Simulation summary

- bare Mo(110) versus α-cristobalite SiO2(101) with 4.9 Cl per nm², initial uptake of MoCl5 with no inhibitor, precursor supplied at 10 Pa: transition-state theory on optB88-vdW//r2SCAN+rVV10 (no better than guessing on published processes) (remark: r2SCAN+rVV10 missed its lab check on sticking probabilities; first steps on ideal surfaces, not a film's selectivity; this approach missed its lab check on selectivity; uptake on Mo(110) may be too high) log10 of the uptake rate on Mo(110) over that on chlorinated cristobalite (250 °C) 14.2